According to PET-OMAD-S (machine-learned potential), the TiMoAl4 (001) surface [C2/m] (18.1 Å film) has a surface formation energy of 1.76 J/m2. According to DFT-PBE, a neutral Be vacancy (V_Be) (4-fold site) in BaBe3O4 [P-62c] (64-atom cell) has an average nearest-neighbor outward relaxation at the defect site of 0.287 Å and a maximum displacement of a host atom from its unrelaxed position of 0.345 Å. According to AM05, B substituting for Si (site 2 of 2) in SnSi2N4 [P21/m] (1 in 8) (remark: doubtful: the moment doesn't fit the electron count, so bands are partly filled on this k-mesh) has a net spin magnetization integrated over the cell of 0.631 Bohr magnetons and a maximum atom-resolved spin moment of 0.171 Bohr magnetons. At the optB88-vdW level, a sheet of PtSe2 shows a valence band maximum below the vacuum level of 5.95 eV. According to optB88-vdW, Ta2W3Mo [Cmm2] has a mean density of states in a window of roughly ±0.2 eV centred on EF of 0.508 states/eV per atom. According to DFT-PBEsol, the MgZnO2 (11-20) surface [P3m1] (4.9 Å film) has a valence band maximum below the vacuum level of 5.61 eV. According to DFT-PBEsol, the (11-20) surface of CdZn4Se3Te2 [R3m] (8.3 Å film) has an average nearest-neighbor distance of 2.480 Å, a film thickness measured between the outermost atomic centers of 7.600 Å and a separation of the closest pair of atoms of 2.385 Å. According to DFT-PBEsol, the (11-20) surface of GePb3C3Sn [P3m1] (5.9 Å film) has an average nearest-neighbor distance of 2.116 Å, a film thickness measured between the outermost atomic centers of 4.857 Å and a separation of the closest pair of atoms of 1.292 Å.